Calculated properties

MgZnSc4O8 (R3m) / vdW-DF-cx (remark: doubtful: it includes the strain energy of another functional's geometry) / formation energy per atom -3.33 eV per atom
HgZn3Se3Te (P3m1) / LDA (remark: doubtful: it includes the strain energy of another functional's geometry) / formation energy per atom -0.42 eV per atom
MgCsRbCl4 (#107) / optB88-vdW (remark: doubtful: it includes the strain energy of another functional's geometry) / formation energy per atom -2.25 eV per atom
In4PtPd3 (#6) / GGA-PBEsol / formation energy per atom -0.51 eV per atom
Sc2AgGa3 (P3m1) / vdW-DF2 / formation energy per atom -0.37 eV per atom
MgSr2B2S6 (#12) / r2SCAN+D3(BJ) (remark: doubtful: it includes the strain energy of another functional's geometry) / formation energy per atom -1.48 eV per atom
Mg3N2 (R-3c) / MACE-MPA-0+D3(BJ) (machine-learned potential) / formation energy per atom -0.88 eV per atom; vs measured: Mg3N2 (cubic, Ia-3): formation enthalpy = -461 kJ/mol
RhLi2O2F (#164) / WC (remark: doubtful: it includes the strain energy of another functional's geometry) / formation energy per atom -1.78 eV per atom
GaCu2Rh (#123) / BLYP / formation energy per atom -0.24 eV per atom
AuCo4Sc (#216) / LDA / formation energy per atom -0.23 eV per atom
LiHF (C2/m) / HSE06 (remark: doubtful: it includes the strain energy of another functional's geometry) / formation energy per atom -1.99 eV per atom
Tl3KF4 (#6) / PBEsol+D3 / formation energy per atom -2.15 eV per atom
GaAlSrS4 (#23) / GGA-PBEsol / formation energy per atom -1.33 eV per atom
BeCdSi2As4 (I-4) / r²SCAN / formation energy per atom -0.21 eV per atom
ordered In0.25Ga0.25Al0.5N (#156) / SCAN+rVV10 / formation energy per atom -0.98 eV per atom
SrCuIn3 (I4mm) / r2SCAN+SOC / formation energy per atom -0.39 eV per atom
Sn2Ta3SbO12 (P1) / r²SCAN / formation energy per atom -2.43 eV per atom
VFeF6 (#225) / r²SCAN (remark: not the ground state) / formation energy per atom -2.88 eV per atom
InAg (#38) / r²SCAN / formation energy per atom 0.01 eV per atom
PtV6Si (#200) / r²SCAN / formation energy per atom -0.48 eV per atom
Y2In2Se (R-3m) / r2SCAN+SOC / formation energy per atom -1.09 eV per atom
ordered Ta0.5Nb0.5Si0.5Ge0.5 (#25) / PET-MAD-S 1.6 (machine-learned potential) / formation energy per atom -0.25 eV per atom
PbCdRhIr (#216) / OFR2 / formation energy per atom 0.13 eV per atom
Sr2FrF5 (#139) / r²SCAN / formation energy per atom -3.72 eV per atom
VNbY2O8 (#119) / WC (remark: doubtful: it includes the strain energy of another functional's geometry) / formation energy per atom -3.12 eV per atom
Ga5NAs4 (I-4m2) / PET-MAD-S 1.6 (machine-learned potential) / formation energy per atom -0.30 eV per atom
ZnY3Mg3Si2 (#189) / rSCAN (remark: doubtful: it includes the strain energy of another functional's geometry) / formation energy per atom -0.59 eV per atom
HgPt2Fe (#123) / r²SCAN / formation energy per atom -0.20 eV per atom
SrRbH2F (#123) / PET-MAD-S 1.6 (machine-learned potential) / formation energy per atom -1.51 eV per atom
ZrSe2S6 (#12) / HSE06+D3(BJ) / formation energy per atom -0.43 eV per atom
InZn3Zr4 (#123) / SevenNet-0 (machine-learned potential) / formation energy per atom -0.26 eV per atom
NbSi (#63) / OFR2 (remark: doubtful: it includes the strain energy of another functional's geometry) / formation energy per atom -0.56 eV per atom